Calculated properties

Q: What does hybrid DFT (HSE06) give for VS2 [P-6m2]?
A: The calculated direct band gap is 0.95 eV.

Q: What does hybrid DFT (HSE06) give for monoclinic OsTl3Br2Cl6 [#12]?
A: The calculated direct band gap is 0.76 eV.

Task: estimate the r²SCAN+U result for CsMnGa2(PO4)3·2H2O [C2/c].
Answer: calculated direct band gap 3.83 eV

Task: estimate the hybrid DFT (HSE06) result for cubic VLaF6 [#225].
Answer: calculated direct band gap 3.73 eV

Task: estimate the hybrid DFT (HSE06) result for triclinic Ni2Mn3NbP6O24 [#1].
Answer: calculated direct band gap 2.67 eV

Task: estimate the hybrid DFT (HSE06) result for triclinic C20H32Ag2N6O6P2 [#2].
Answer: calculated direct band gap 3.58 eV and calculated energy gap including spin-orbit interaction 3.58 eV

Task: estimate the hybrid DFT (HSE06) result for monoclinic CuLaTe2 [#10].
Answer: calculated direct band gap 1.36 eV, calculated energy gap including spin-orbit interaction 0.72 eV and calculated smallest direct gap including spin–orbit coupling (SOC) 1.12 eV

Q: What does hybrid DFT (HSE06) give for orthorhombic Bi2Dy4S9 [#62] (remark: 4f levels left out)?
A: The calculated direct band gap is 1.73 eV, the calculated energy gap including spin-orbit interaction is 1.67 eV and the calculated smallest direct gap including spin–orbit coupling (SOC) is 1.70 eV.

Q: What does hybrid DFT (HSE06) give for monoclinic Y(CH3ON)2(HCO2)3 [#5]?
A: The calculated direct band gap is 6.50 eV and the calculated energy gap including spin-orbit interaction is 6.44 eV.

Task: estimate the DFT (r2SCAN) result for tetragonal ScFr2F5 [#123].
Answer: calculated direct band gap 6.90 eV, calculated energy gap including spin-orbit interaction 6.63 eV and calculated smallest direct gap including spin–orbit coupling (SOC) 6.66 eV

Q: What does hybrid DFT (HSE06) give for hexagonal Hf2I3Br3 [#189]?
A: The calculated direct band gap is 0.80 eV, the calculated energy gap including spin-orbit interaction is 0.60 eV and the calculated smallest direct gap including spin–orbit coupling (SOC) is 0.77 eV.

Q: What does hybrid DFT (HSE06) give for monoclinic FeLaGe2O7 [#14]?
A: The calculated direct band gap is 4.05 eV.